Within DFT-r2SCAN, MgPb₂Ge₂O₇ in P4̄2₁m is found to have a net magnetization of 0.00 μ_B/atom.
the hafnium tin bromide HfSnBr₆ in R3̄ was studied in r2SCAN+rVV10, where its net magnetization equals 0.00 μ_B/atom.